Formula  Space group  Case  Functional  Result  expt.
YScO3  P2/m, No. 10  ε_biax = +0.5% in the (001) plane  PBE  average electron effective mass 1.37 m0  -
In2GeHfO7  Cm, No. 8  -  MACE-MPA-0 (machine-learned potential)  softest optical mode frequency at q = 0 (negative if unstable) 78.78 1/cm  -
Ni2GeSi  Pmn21  +2.4% uniaxial strain along [001]  PBE  atomic volume 13.1 Å^3/atom  -
TiSiO4  P2, No. 3  ε_biax = +2.4% in the (001) plane  r²SCANh  theoretical direct band gap 5.038 eV  -
ordered RuNiSi0.5Ge0.5  P3m1, No. 156  -  PBE  atomic volume 12.6 Å^3/atom  -
ordered In0.5Ga0.5Te  -  isolated sheet  HSE03  theoretical direct band gap 1.994 eV  -
defect chalcopyrite HgGa2Se4  -  ε_biax = -2% in the (110) plane  r2SCAN  c-axis lattice parameter 10.63 angstrom; mass per unit volume 6.104 g/cm³; mean nearest-neighbour distance 2.446 angstrom; shortest Ga–neighbor distance in the first coordination shell 2.405 angstrom; longest Ga bond length in the first coordination shell 2.420 angstrom; strain component in the direction normal to (110) 1.454 %  unstrained HgGa2Se4 (defect chalcopyrite, I-4): a = 5.715, c = 10.78 Å (298 K), density = 6.18 g/cm³
Nb3CN2  Pmmn, No. 59  ε_biax = -1% in the (001) plane  LDA  average DOS within approximately ±0.4 eV of the Fermi level 0.458 states/eV per atom  -